First-principles data

formula	symmetry	system	method	remark	E − E(Cmcm) [meV atom⁻¹]
tetragonal SrZrO3	#140	-	rigid-ion Morse (force field)	-	3.05
alpha-quartz SiO2	P3221	-	PBEsol	-	-9.41
orthorhombic GeS	-	-	LDA	doubtful: it includes the strain energy of another functional's geometry	-29.28
rock-salt HgS	-	initial space group R3m	r²SCAN	doubtful: it includes the strain energy of another functional's geometry	-87.15
tetragonal CaTiO3 perovskite	-	-	PBEsol	doubtful: it includes the strain energy of another functional's geometry	6.30
CuSe	F-43m	-	r²SCAN	doubtful: it includes the strain energy of another functional's geometry	-3.09
AuO2	#136	-	SevenNet-0 (machine-learned potential)	doubtful: it includes the strain energy of another functional's geometry	-92.32
NaCl-type SnTe	-	-	rev-vdW-DF2	-	-35.37